ωB97M-V/C-PCM//B3LYP-D4 predicts that water-induced Ti–O bond scission in aqueous Ti(OH)3-OTi(OH)3 (a molecular model of TiO2) (3 further explicit waters, in pure water, hydrolysis) (remark: this method missed its lab check; the metal has fewer neighbors than in many solids, so may react far more easily than its film; the metal may hold too few waters; ωB97M-V's barriers on metals are below measured ones; forms with a further bridge, which can be much lower, were left out) has a Gibbs energy barrier at 25 °C (largest rise from the reactants or any minimum reached first) of 56.1 kJ/mol and a log10 of the Eyring rate per bond in s⁻¹ (25 °C, in pure water) of 3.0.
r2SCAN with semicore states gives an In atom (bonded to 7 O at 2.07 to 2.50 Å) in a-InGaZnO (In:Ga:Zn = 1:4:1) (defect-free, quenched sample 5) (remark: such values missed their lab check, which had only other elements; a learned potential made the glass) a quadrupole coupling C_Q of ¹¹⁵In of 182 MHz.
r2SCAN + T-matrix and Boltzmann transport predicts that the point defect H_Te in zincblende zinc telluride (charge +1, H relaxed off the site, like an interstitial beside a vacancy, no free-carrier scattering, 1e20 defects/cm³) (remark: this method missed its lab check on dopants that give free carriers; the defect's scattering is probably a little low) has a lattice thermal conductivity at 200 K of 9.21 W/(m K), a lattice thermal conductivity at 400 K of 5.98 W/(m K) and a lattice thermal conductivity at 600 K of 4.44 W/(m K).
PBEsol on r2SCAN geometries gives interstitial O (1.9 Å into the amorphous HfO2 from the electrode's outer plane; nearest its centre are O at 0.0 Å, Hf at 2.0 Å and Ti at 2.0 Å) in a stack of amorphous HfO2 film with TiN(001) top and bottom electrodes (remark: atoms' shifts narrowly missed their lab check; one small model of the interface; the stack has a lower, rebuilt form; includes a wider rearrangement of the stack; atoms move off their sites) an initial-state Ti 2p binding-energy shift caused by the defect (mean over 2 atoms 3.5 Å from the defect's centre) of 0.04 eV and an initial-state O 1s binding-energy shift caused by the defect (one atom 3.5 Å from the defect's centre) of -0.12 eV.
ωB97M-V/SMD//B3LYP-D4 predicts that the aqueous-phase oxidation of Al(OH)2(H2O)-PH2 (a model cluster for AlP) with Br2 at the Al-P bond (3 further explicit waters, etchant at 1 mol/L, multistep oxidation) (remark: this method missed its lab check; no saddle was found, so a constrained structure stands in for it; in ωB97M-V/SMD it lies below a neighboring minimum, so is no barrier from that side; includes the metal's uptake of water; the metal may hold too few waters) has a Gibbs energy of the first transition state relative to the separated reactants (P-Br forms and Br-Br breaks, 25 °C) of 3.3 kJ/mol and a Gibbs energy of the second transition state relative to the separated reactants (Al-P breaks, 25 °C) of -199.9 kJ/mol.
r2SCAN+rVV10 gives the reaction Sn* + 4 F* + 4 HCOOH(g) → Sn vacancy + Sn(HCOO)4(g) + 4 HF(g) at a top Sn atom (originally bonded to 5 O and 1 F) on fluorinated rutile SnO2 (110) facet with 9.3 × 10¹⁴ F atoms/cm² (1.29 nm² cell) (remark: this method missed its lab check on which materials etch; sensitive to the slab's thickness) an overall reaction energy per atom removed of 5.39 eV.
rev-vdW-DF2//r2SCAN+rVV10 predicts that the ligand transfer F* + SOCl2 → Cl* + SOFCl, which hands Cl to a top Ga atom (originally bonded to 5 F) on GaF3(01-12) surface at its five-coordinated site (2.01 nm² cell) (remark: not checked against measurements) has an adsorption energy before reaction (negative if bound) of -1.10 eV and a reaction energy (from the separated reactants to the adsorbed products, before desorption) of -0.43 eV.
r2SCAN+rVV10 predicts that strontium-doped HfO2 in the polar Pca2_1 phase, Sr on 6.25% of cation sites with compensating V_O on 3.12% of O sites ((111) film at -2% biaxial strain, one quasi-random Hf30Sr2O62 cell, uniform polarization reversal with oxygen crossing the cation planes, through Pbcm) (remark: this method missed its lab check; real films switch at far lower fields) has an intrinsic coercive field from the path's steepest slope (forward) of 15.9 MV/cm and an intrinsic coercive field from the path's steepest slope (backward) of 18.8 MV/cm.
DFT (LDA) gives a parallel bilayer of MgBr2 on HfSe2 in AbC CaB stacking (sites lettered from the bottom, anions in capitals, strained to a common lattice) (remark: not checked against measurements) an energy relative to AbC AbC stacking of 54.51 meV per unit cell, an interlayer spacing between the facing atomic planes of 3.678 Å and an electrostatic potential step (vacuum above minus below) of 125.4 mV.
LAK with a full core hole on r2SCAN geometries gives an O atom (of a hydroxyl; neighbours Zn at 1.88 Å (which has 4 O), Zn at 1.97 Å (5 O); H at 0.972 Å; 0.97 Å from the defect) at interstitial H (charge +1; as a hydroxyl; nearest metals Zn at 2.3 Å, Zn at 2.5 Å, Zn at 2.8 Å, Ga at 3.1 Å and Zn at 3.1 Å) in a-InGaZnO (In:Ga:Zn = 3:1:2) (1 eV broadening, energy scale calibrated to ZnO's measured peak) (remark: such values missed their lab check; a learned potential made the glass) an onset of the O K-edge absorption (where the cross-section reaches 0.25 Mb) of 533.58 eV, a centroid of the O K-edge absorption (over 528 to 548 eV) of 539.31 eV and a peak energy of the O K-edge absorption (the only peak) of 536.8 eV.
HISS + transition-state theory with a kT/h prefactor predicts that Si dangling-bond defect backed by Ge, O and Si, one each, near the interface of HfO2/SiO2 on Si0.5Ge0.5(001) strained to Si (0.4 Å into the Si0.5Ge0.5 from interface 4, the lower (001) face of Si0.5Ge0.5 against SiO2, total charge 0, reaction: Si-H + H′2 → Si-H′ + HH′) (remark: one path at one site in one model; the same calculation in HSE06 missed its lab check) has a log10 of the zero-point-corrected forward rate per second (at 125 °C) of -18.1 and a log10 of the zero-point-corrected forward rate per second (at 400 °C) of -5.2.
DFT-r2SCAN predicts that Ar interstitial migration in Ru2Al3 (I4/mmm) (at the highest saddle for diffusion in three dimensions, Ar next to 4 Al and 2 Ru) (remark: rough, from a coarse k-mesh) has a relaxation volume of 27.7 Å³.
HISS gives Ta on Hf's site in HfZrO4 (Pc) (net spin 0 μB at charge -3 and 1 μB at charge -4) (remark: the carrier changes its orbital on the way; from an extrapolated curve; such barriers missed their lab check, and real ones can be far lower) a classical capture barrier from the configuration-coordinate curves (electron capture at charge -3) of 0.14 eV.
DFT-r2SCAN gives Pd on Ti's site in Ti2N (P42/mnm) a magnetic moment of Pd of 0 μB, a relaxation volume of 1.2 Å³ and a shortest Pd-N distance of 2.10 Å.
DFT-HSE06 gives an N dangling bond (backed by three Ga) with S in place of the N near the interface of Si3N4 on the polar faces of GaN (1.0 Å into the GaN from interface 2, the N face, (000-1), of GaN against Si3N4) (remark: one site in one model) a net spin moment (charge state 0) of 0.00 μB, a length of the S atom's shortest bond, to Ga (charge state 0) of 2.207 Å and an intrinsic atomic orbital (IAO) charge of the S atom (charge state 0) of -0.16 e.
HSE06 (partly with r2SCAN force constants) + T-matrix and Boltzmann transport predicts that the point defect Co_i in diamond cubic elemental silicon (charge +1, 2 unpaired electrons, no free-carrier scattering, 1e20 defects/cm³) (remark: the same calculation in r2SCAN missed its lab check on dopants that give free carriers; leaves out scattering by the defect's spin or reorientation) has a mean phonon-defect scattering rate (1 THz) of 0.13 ns⁻¹, a mean phonon-defect scattering rate (1.5 THz) of 0.84 ns⁻¹, a mean phonon-defect scattering rate (2 THz) of 3.8 ns⁻¹, a mean phonon-defect scattering rate (3 THz) of 62 ns⁻¹, a mean phonon-defect scattering rate (4 THz) of 97 ns⁻¹ and a mean phonon-defect scattering rate (6 THz) of 65 ns⁻¹.
PW6B95-D3(BJ)//ωB97X-D3(BJ) gives the reactant complex of the gas-phase ligand exchange ScCp3 + AlCl3 → ScCp2Cl + AlCpCl2 (singlet) (remark: not checked against measurements) an enthalpy at 298 K relative to the separated reactants of -101.7 kJ/mol.
DFT-r2SCAN gives an O atom (of a hydroxyl; neighbours Zn at 1.98 Å (which has 4 O), Ga at 2.04 Å (5 O); H at 0.970 Å; 0.97 Å from the defect) at interstitial H (charge -1; as a hydroxyl; nearest metals Zn at 2.4 Å, Zn at 2.4 Å, Zn at 2.5 Å, Ga at 2.6 Å and Zn at 2.8 Å) in a-Ga-Zn-O (cation ratio Ga:Zn = 1:5) (remark: such values missed their lab check; a learned potential made the glass; metals trap two of the electrons, and in HSE06 such forms are almost never as stable as charge +1) a quadrupole coupling C_Q of ¹⁷O of -7.24 MHz and a field-gradient asymmetry η of 0.20.
transition-state theory on PBEsol with r2SCAN+rVV10's prefactor gives a single Nb atom adsorbed at an A-type, square-microfaceted step of Cu(111) (remark: the same calculation in r2SCAN+rVV10 missed its lab check on barriers; the adatom is metastable, as it's lower once it enters or rearranges the surface; only a scale, as the barrier is under 3 kT) a rate per path of hopping on the terrace (25 °C) of 2.5e+11 s⁻¹, a rate per path of hopping on the terrace (100 °C) of 3.6e+11 s⁻¹, a rate per path of hopping on the terrace (250 °C) of 5.6e+11 s⁻¹ and a rate per path of hopping on the terrace (400 °C) of 7.1e+11 s⁻¹.
rev-vdW-DF2//r2SCAN+rVV10 predicts that the reaction MoOCl4 → MoOCl3* + Cl* (dissociative adsorption) on clean Pt(111) (1.07 nm² cell) (remark: r2SCAN+rVV10 missed its lab check on barriers; a barrierless path may exist; a higher saddle may lie on the way; its electronic state is in doubt; the path was followed in a higher electronic state; the saddle covers only a later part of the step; the saddle covers only part of the step) has a reverse barrier of 0.20 eV.
HSE06 on r2SCAN geometries gives an O atom (bonded to 2 In and 1 Ga; to 1 In, 1 Ga and 1 Zn without the defect; 1.96 Å from the defect) at an O vacancy holding one H (charge +1; as H on metal; the missing O was bonded to 2 In and 1 Ga; nearest metals In at 2.0 Å, Ga at 2.0 Å, In at 2.1 Å, Ga at 3.2 Å and Zn at 3.6 Å) in amorphous In-Ga-Zn oxide (In:Ga:Zn = 2:1:2) (remark: such values missed their lab check; a learned potential made the glass; includes a lasting rearrangement of the glass) a quadrupole coupling C_Q of ¹⁷O of 4.96 MHz.
r2SCAN on HSE06 geometries gives C on N's site next to Si on N's site in beta-Si3N4 (P63/m) (charge -1, spin 1/2, on the N site with 3 Si at a mean 1.73 Å and the N site with 3 Si at a mean 1.73 Å, about C1 symmetry, nucleus: Si with 3 N at 1.74 to 1.79 Å and 1 C at 1.86 Å, 2.79 Å from the atom with the most spin) (remark: this charge is never the stable one; the isotropic part lacks core polarization) an isotropic ²⁹Si hyperfine coupling a of -11.5 MHz and an axial ²⁹Si hyperfine coupling b (A∥ = a + 2b) of -5.01 MHz.
RPBE//rev-vdW-DF2 predicts that the reaction AlH(CH3)2* → AlH(CH3)* + CH3* on Al/Ni-terminated NiAl(110) precovered with 2.4 (Cp) per nm² (1.64 nm² cell) (remark: the search may have missed a lower arrangement of the layer; the clean surface's cell may differ in width) has an energy of the transition state less that on the clean surface, both relative to the gas of 0.64 eV.
DFT-HSE06 predicts that a germanium vacancy close to the interface between SiO2 and Si0.75Ge0.25(110) strained to the Si lattice constant (2.6 Å into the Si0.75Ge0.25 from interface 2, at a site bonded to 4 Si) (remark: one site in one model; this method missed its lab check) has an isotropic Si-29 hyperfine coupling of the atom with the most spin (charge state -1) of -400.6 MHz.